{"formula": "hydroxylated (001) surface of monoclinic HfO2 with 7.6 bridging OH groups per nm²", "case": "O atom (in C2H3O2; bonded to C, and to Hf of the surface) of reacted acetic acid (split into C2H3O2 (on Hf) and H (on O)), θ = 0.95 nm⁻²", "xc": "r2SCAN ΔSCF on r2SCAN+rVV10 geometries", "remark": "its lab check passed, but had no case like this; other products may be lower", "core-level O 1s binding energy (from the vacuum level of the adsorbate-free surface, calibrated to one measured line) [eV]": 536.77, "core-level O 1s binding-energy shift (relative to the substrate's own line) [eV]": 1.47, "initial-state part of the O 1s shift (relative to the substrate's own line) [eV]": 0.36, "final-state (screening) part of the O 1s shift (relative to the substrate's own line) [eV]": 1.11}
{"formula": "(101) surface of α-cristobalite SiO2 with a single-silanol density of 4.9 nm⁻²", "case": "surface O atom (bonded to H and Si, and to Al of the adsorbate; 0.1 Å above the adsorbate-free surface's top heavy atom) beside intact adsorbed AlMe2F, θ = 0.61 nm⁻²", "xc": "r2SCAN ΔSCF on r2SCAN+rVV10 geometries", "remark": "its lab check passed, but had no case like this", "core-level O 1s binding energy (from the vacuum level of the adsorbate-free surface, calibrated to one measured line) [eV]": 540.02, "core-level O 1s binding-energy shift (relative to the substrate's own line) [eV]": 2.04, "initial-state part of the O 1s shift (relative to the substrate's own line) [eV]": 1.66, "final-state (screening) part of the O 1s shift (relative to the substrate's own line) [eV]": 0.38}
{"formula": "hydroxylated α-Al2O3(0001) surface with 15.3 bridging OH groups per nm²", "case": "surface O atom (bonded to 2 Al, and to Al of the adsorbate; accepting an H bond from O; 0.1 Å above the adsorbate-free surface's top heavy atom) beside the adsorbed product of the step O-SiMe3* + AlMe3 → O-AlMe2* + SiMe4 (earlier: SiMe3(NMe2) binds at O-H and loses NMe2 as HNMe2), θ = 0.73 nm⁻²", "xc": "PBEsol ΔSCF on r2SCAN+rVV10 geometries", "remark": "its lab check passed, but had no case like this; the product may have lower forms", "core-level O 1s binding energy (from the vacuum level of the adsorbate-free surface, calibrated to one measured line) [eV]": 534.17, "core-level O 1s binding-energy shift (relative to the substrate's own line) [eV]": -0.18}